DFT results

The (110) surface plane of Si4TaTi (F222) (8.3 Å slab) was studied in DFT (r2SCAN), where its electronic DOS in a window of about ±0.2 eV centered on the Fermi energy equals 0.487 states/eV per atom. Within DFT (LDA), bcc molybdenum is found to have an electronic DOS in a window of about ±0.2 eV centered on the Fermi energy of 0.638 states/eV per atom and an average band velocity magnitude at EF of 7.856 10⁵ m/s. Within DFT (PBEsol), Co2Si2Zr (I4/mmm) is found to have an electronic DOS in a window of about ±0.2 eV centered on the Fermi energy of 0.507 states/eV per atom. The (010) surface of TaNb (Cmmm) (9.3 Å film) was studied in DFT (PBE), where its electronic DOS in a window of about ±0.2 eV centered on the Fermi energy equals 1.211 states/eV per atom. Within WC, a film with its surfaces parallel to the (101) planes of PdPt (approx. thickness: 11 Å, orientation: {111} (parent cubic basis), substitution: Ni for outermost Pd) is found to have an electronic DOS in a window of about ±0.2 eV centered on the Fermi energy of 1.961 states/eV per atom, a spin polarization P close to the Fermi level of -36.09 % and a highest spin moment of any atom of 0.919 Bohr magnetons. Within DFT (LDA), the (0001) surface of Mn3Sn (P63/mmc) (6.5 Å film) is found to have an electronic DOS in a window of about ±0.2 eV centered on the Fermi energy of 0.988 states/eV per atom, a spin polarization P close to the Fermi level of -59.02 % and a highest spin moment of any atom of 3.772 Bohr magnetons. A (010) film of CaSb2 (about 9 Å thick) was studied in DFT (PBE) (remark: doubtful), where its electronic DOS in a window of about ±0.2 eV centered on the Fermi energy equals 0.488 states/eV per atom. Within DFT (PBEsol), the (001) surface plane of orthorhombic SnTi3 (7.0 Å slab) is found to have an electronic DOS in a window of about ±0.2 eV centered on the Fermi energy of 1.810 states/eV per atom. Within DFT (PBE), the (10-10) surface plane of C2SiW (P63mc) (8.1 Å slab) is found to have an electronic DOS in a window of about ±0.2 eV centered on the Fermi energy of 0.363 states/eV per atom. The (10-10) surface plane of Ge3Ni2 (P-3m1) (3.5 Å slab) was studied in WC, where its electronic DOS in a window of about ±0.2 eV centered on the Fermi energy equals 0.842 states/eV per atom. A 2D slab of 1T-tantalum disulfide (1-layer-thick film) was studied in DFT (LDA), where its electronic DOS in a window of about ±0.2 eV centered on the Fermi energy equals 0.492 states/eV per atom. Within vdW-DF-cx, the (0001) surface plane of Au3La (P63/mmc) (4.7 Å slab) (remark: doubtful) is found to have an electronic DOS in a window of about ±0.2 eV centered on the Fermi energy of 0.438 states/eV per atom. A film with its surfaces parallel to the (001) planes of copper (Cu) (thickness ≈ 11 Å, Al substituted for the outermost Cu) was studied in WC, where its electronic DOS in a window of about ±0.2 eV centered on the Fermi energy equals 0.448 states/eV per atom. The (001) surface plane of rock-salt hafnium nitride (Fm-3m) (11.3 Å slab) was studied in LDA (VWN), where its electronic DOS in a window of about ±0.2 eV centered on the Fermi energy equals 0.321 states/eV per atom. The (100) surface plane of Al4Sr (I4/mmm) (4.4 Å slab) was studied in DFT (PBEsol), where its electronic DOS in a window of about ±0.2 eV centered on the Fermi energy equals 0.582 states/eV per atom. TaCo2Al (P4/mmm) was studied in DFT (PBE), where its electronic DOS in a window of about ±0.2 eV centered on the Fermi energy equals 0.709 states/eV per atom and its average band velocity magnitude at EF equals 3.773 10⁵ m/s.